Y2Si2O7 with an amorphous structure, reaction Si-O + NH3 → Si-NH2 + H-O of one molecule with one Si-O bond, for cleavage of an individual 1.61 Å Si–O bond chosen for a low-lying transition state, target Si bearing 4 O, departing O shared by 1 Si and 2 Y at 120° and 130° to that bond
functional: r2SCAN+rVV10
remark: not checked against measurements; a learned potential made the glass; other bonds change too; the search is unsure in glasses with a metal
relative energy ΔE of the reactant complex (free gas + empty glass = 0): -0.82 eV

In-Ga-Zn oxide (amorphous, 3:2:1 metal atomic ratio), O atom (bonded to 2 Ga and 1 Zn; 3.82 Å from the defect) at interstitial H (charge -1; as H on metal; nearest metals Zn at 1.7 Å, Zn at 1.8 Å, Ga at 3.1 Å, Zn at 3.1 Å and Ga at 3.2 Å)
functional: r²SCAN
remark: not checked against measurements; a learned potential made the glass; usually not the lowest form at this charge; without the cell's charged background, about 0.2 eV higher per unit of positive charge; with the core hole its sign may differ
initial-state contribution to the O 1s binding energy shift from the average over O atoms in the defect-free film: 0.25 eV
initial-state O 1s core-level binding energy shift relative to the same atom in the defect-free structure: -0.07 eV

B1 magnesium oxide, Ga atom occupying a Mg lattice site adjacent to a N atom occupying an O lattice site, charge +1, spin 1/2, about C2v symmetry, nucleus: O with 6 Mg at 2.08 to 2.11 Å, 3.04 Å from the atom with the most spin, mean of 4 alike
functional: HSE
¹⁷O isotropic hyperfine coupling constant: -0.41 MHz
¹⁷O anisotropic hfi parameter (A∥ − a)/2: -1.41 MHz
nuclear quadrupole coupling constant of ¹⁷O: 0.14 MHz
η: 0.29
integrated spin magnetization in the atom's Voronoi volume: 0.006 electrons
net p-electron spin within the atom's projector augmented-wave sphere: 0.006 electrons

pristine (110) surface of rutile GeO2, ordered monolayer of C6H6O (R-OH → RO* + H*, R = phenyl, H* on a surface anion)
functional: optB88-vdW on rev-vdW-DF2 geometries
remark: not checked against measurements; sensitive to the slab's thickness; a small difference, which magnifies errors; at one density or more, protons moved, so the layer isn't quite the equation's product
ΔE per added molecule (3.74 → 4.20 molecules/nm², ΔE < 0 favorable): -1.3 eV

(2×1)-reconstructed Si0.5Ge0.5(100) with each dimer atom capped by a single H, surface Ge atom (bonded to H and 2 Ge, and to In of the adsorbate; 0.1 Å above the adsorbate-free surface's top heavy atom) beside reacted InCl3 (inserted into a surface Ge-Si bond), surface coverage 0.82 nm⁻²
functional: r2SCAN+rVV10
remark: one random arrangement of the alloy; other products may be lower
Ge–H bond length: 1.55 angstrom
shortest Ge–Ge bond length: 2.43 angstrom
longest Ge–Ge bond length: 2.44 angstrom
surface–adsorbate Ge–In bond length: 2.58 angstrom

In-Ga-Zn oxide (amorphous, 1:1:4 metal atomic ratio), O atom (bonded to 1 In and 3 Zn at 1.91 to 2.25 Å), sample 5, generated by quenching, no defect introduced
functional: r²SCAN
remark: such values missed their lab check; a learned potential made the glass
electric quadrupole coupling constant C_Q of the O-17 nucleus: 3.72 MHz
quadrupole asymmetry parameter η: 0.87

polar orthorhombic hafnium oxide in Pca2_1, F atom occupying an O lattice site adjacent to an Y atom occupying a Hf lattice site, charge -1, spin 1/2, on the O site with 3 Hf at a mean 2.10 Å, about C1 symmetry, nucleus: Hf with 6 O at 2.07 to 2.40 Å and 1 F at 2.16 Å, with the most spin
functional: PBEsol on HSE06 geometries
remark: this charge is never the stable one; the electron may be partly the host's own
integrated spin magnetization in the atom's Voronoi volume: 0.237 electrons

SiH3N(CH3)2* → SiH2N(CH3)2* + H* step on Si-terminated t-WSi2(112) at a N(CH3)2 precoverage of 4.0 nm⁻², cell cross-section 1.24 nm^2
functional: r2SCAN+rVV10//rev-vdW-DF2
remark: the same calculation in rev-vdW-DF2 missed its lab check on clean surfaces' barriers; it binds differently on the clean surface
transition-state destabilisation relative to the clean surface, both energies referenced to the gas (positive = less stable): 1.82 eV

InSb (F-43m) with B on 3.12% of the In sites (4.5×10²⁰ cm⁻³), periodic array of neutral dopants, at the undoped r2SCAN+rVV10 lattice, no spin-orbit coupling
functional: r²SCAN
remark: not checked against measurements; the doped cell is a semimetal
CB group velocity divided by that of the pristine host, corrected for supercell folding and taken at the level one electron per impurity atom would reach: 0.98
spectral weight of the unfolded conduction band at the level corresponding to one electron per dopant: 86 %
boron admixture in the conduction band at the level reached if each dopant gave one electron: 3.5 %
host CB weight on the substitution site before doping (at EF for one electron per dopant): 1.7 %

the gas-phase dissociative ionization e⁻ + ScH(tBu)2 → ScH(tBu) + tBu⁺ + 2 e⁻
functional: ωB97M-V//ωB97X-D3(BJ)
remark: not checked against measurements
thermochemical onset at 0 K: 9.21 eV

C_Si near the nitrided SiO2/4H-SiC(11-20) interface, distance to interface 1: 6.8 Å, within 4H-SiC, site coordination: 4 C
functional: HISS
remark: one site in one model; shallow levels aren't counted
stable charge state q for all Fermi levels in the 4H-SiC gap: 0.00 e

α-cristobalite SiO2(101) surface with 4.9 single silanol groups per nm², band of the O-H stretch of weakly hydrogen-bonded OH bonded to Si (one mode per cell) at the reacting site before the step O-MoCl4* + H2S → O-MoCl3(SH)* + HCl (earlier: MoCl5 binds at O-H and loses Cl as HCl), supercell cross-section 1.6 nm²
functional: rev-vdW-DF2
remark: not checked against measurements
absolute IR intensity A per cell (E-field perpendicular to the surface): 19 km/mol

La-doped polar orthorhombic HfO2 (Pca2₁) with La on 6.25% of cation sites and charge-compensating vacancies on 1.56% of O sites, (111) film with εxx = εyy = 0% in the film plane, one Hf30La2O63 SQS supercell, homogeneous reversal via space group Pbcm, O atoms traversing the cation planes
functional: r2SCAN+rVV10
remark: this method missed its lab check; real films switch at far lower fields
homogeneous-switching coercive field from the path's steepest slope, forward: 18.4 MV/cm
intrinsic coercive field for backward switching, from the steepest slope of the energy path: 17.4 MV/cm

the reaction HfF4(g) + 1/2 H2(g) + NH3(g) → HfN(s) + 4 HF(g)
functional: RPBE//rev-vdW-DF2
remark: this method missed its lab check, putting depositions too far uphill
electronic energy of reaction: 4.33 eV
Gibbs reaction energy at 200 °C, all gases at 1 bar each: 3.50 eV
Gibbs reaction energy at 300 °C, all gases at 1 bar each: 3.33 eV
Gibbs reaction energy at 400 °C, all gases at 1 bar each: 3.16 eV

(111) surface of iridium with 25% of its fcc hollows occupied by oxygen in a 2×2 superstructure, O atom (bonded to C; O-C 1.18 Å; one of 2 alike) of intact adsorbed dicobalt hexacarbonyl tert-butylacetylene, surface coverage 0.98 nm⁻²
functional: PBEsol ΔSCF on r2SCAN+rVV10 geometries
remark: its lab check passed, but had no case like this; at best metastable, as a reacted form is lower
O 1s core-level binding energy relative to EF (calibrated against one experimental peak): 531.19 eV

V_O near the interfaces of a HfO2/SiO2 bilayer on Si(001), 1.7 Å inside a-SiO2, from interface 3, the second interface of SiO2 with HfO2, at a 2-fold Si-coordinated site
functional: HSE
remark: one site in one model; a metastable level; not converged with the cell's size; this method missed its lab check
trap energy ET − EV for the +2/+1 transition, referenced to the Si valence band: 1.01 eV
thermodynamic transition level (+2/+1), energy below the conduction band minimum of Si: 0.11 eV
+2/+1 CTL referenced to the VBM of amorphous HfO2: 4.23 eV
thermodynamic transition level (+2/+1), energy below the conduction band minimum of amorphous HfO2: 1.32 eV
+2/+1 CTL referenced to the VBM of amorphous SiO2: 4.85 eV
thermodynamic transition level (+2/+1), energy below the conduction band minimum of amorphous SiO2: 2.63 eV